DFT results

* tetragonal YOF (100) surface [P4/nmm], 9.5 Å film: HSE06@PBE ionisation energy 6.14 eV
* IrWO₄ (010) surface [Cmmm], 10.1 Å film: GGA-PBE vacuum work function 4.77 eV
* Mo₄Nb₃ (110) surface [C2/m], 13.1 Å film: GGA-PBE vacuum work function 4.09 eV
* PtRh (112̄0) surface [R3̄m], 9.7 Å film: GGA-PBE DOS within ~0.2 eV of EF 1.910 states/eV per atom